DFT results

Task: estimate the hybrid DFT (HSE06) result for ordered In0.3Ga0.3Al0.4P0.6Sb0.4 (Cm, monoclinic) (remark: doubtful: it includes the strain energy of another functional's geometry).
Answer: In3Al2P3Sb2–Ga3Al2P3Sb2 mixing energy (R3m endmembers as reference) 3.880 meV per atom

Task: estimate the PET-OMat-S (machine-learned potential) result for the (001) face of hafnium sulfide (Hf4S) (P2/c, monoclinic) (8.6 Å thick film).
Answer: E_surf 1.75 J/m^2

Task: estimate the optB86b-vdW result for the Hf-Ag-Pd-Cu compound Hf4Ag3PdCu4 (I4mm, tetragonal) (remark: doubtful: it includes the strain energy of another functional's geometry).
Answer: formation energy -0.18 eV per atom

Q: What does rVV10 give for an isolated sheet of ThOPo (P4/nmm, tetragonal) (1L nanosheet)?
A: The formation energy is -2.48 eV per atom.

Q: What does DFT-PBEsol give for PtSeTe (11-20) (P3m1, trigonal) (9.9 Å thick film)?
A: The electron work function is 4.77 eV.

Task: estimate the SevenNet-l3i5 (machine-learned potential) result for the Ca-Mg-Tl-Al compound CaMgTl2Al (F222, orthorhombic) (remark: doubtful: it relaxed to a cell whose proportions differ from the given one's by over 8%).
Answer: volume 26.3 Å3/atom

Task: estimate the DFT (r2SCAN) result for a Zn-for-Ge substitution (Zn_Ge) in spinel nickel orthogermanate (site fraction 1/4).
Answer: net spin magnetic moment per cell 14 μ_B and maximum atom-resolved spin moment 1.616 μ_B

Task: estimate the SOGGA result for the (110) face of yttrium antimonide (Y2Sb) (Pnma, orthorhombic) (7.6 Å thick film).
Answer: electron work function 3.22 eV

Task: estimate the DFT (r2SCAN) result for the (10-10) face of Sc-Ni-Ga compound ScNi3Ga2 (P63/mmc, hexagonal) (3.5 Å thick film).
Answer: electron work function 4.43 eV

Q: What does DFT-PBEsol give for manganese nickel phosphide (MnNiP) (P4/nmm, tetragonal)?
A: The formation energy is -0.60 eV per atom.

Task: estimate the hybrid DFT (HSE06) result for a neutral Zr-on-Ga antisite (Zr_Ga) in Zr-Cu-Ga compound ZrCuGa (F-43m, cubic) (supercell of 48 atoms).
Answer: density of states N(E) averaged over approximately E_F ± 0.4 eV 0.227 states/eV per atom

Q: What does PET-MAD-S 1.6 (machine-learned potential) give for ordered Mg0.2Zn0.8S0.8Te0.2 (R3m, rhombohedral)?
A: The formation energy is -1.02 eV per atom.